Calculated properties

r²SCAN predicts that a regular Si-Si bond with an added F atom near the SiO₂/Si₀.₅Ge₀.₅(001) interface, Si₀.₅Ge₀.₅ strained to Si (in the Si₀.₅Ge₀.₅, 1.6 Å away from interface 1) (remark: one site in one model; shallow levels aren't counted; its depth differs with its charge) has a stable charge with the Fermi level at the VBM of Si0.5Ge0.5 of 1 e and a stable charge with the Fermi level at the CBM of Si0.5Ge0.5 of -1 e.